4H-silicon carbide in P6$_{3}$mc, complex formed by B substituting for Si and H at an interstitial site (B$_{Si}$–H$_{i}$), 4H polytype, charge -1, spin 1/2, on the hexagonal site of Si, about C3v symmetry, nucleus: C with 4 Si at 1.88 to 1.91 Å, 4.33 Å from the atom with the most spin, mean of 3 alike | DD-PBE0 on HSE06 geometries | ¹³C isotropic hyperfine parameter a$_{iso}$: 28.4 MHz | dipolar part of the ¹³C hyperfine interaction, (A∥ − A$_{iso}$)/2: 1.37 MHz | net unpaired spin inside the atomic Voronoi polyhedron: 0.017 electrons
C in Fd-3m, As on C's site next to a vacancy of C, charge +1, spin 1, about D3d symmetry, nucleus: C with 4 C at 1.54 to 1.56 Å, 2.46 Å from the atom with the most spin, mean of 6 alike | PBEsol on HSE06 geometries | ¹³C isotropic hyperfine parameter a$_{iso}$: 2.57 MHz | dipolar part of the ¹³C hyperfine interaction, (A∥ − A$_{iso}$)/2: 1.07 MHz | net unpaired spin inside the atomic Voronoi polyhedron: 0.015 electrons